First-principles data

BaRu2O6 (space group P-31m), (2-1-12) surface
functional: r²SCAN
surface energy: 0.80 J/m^2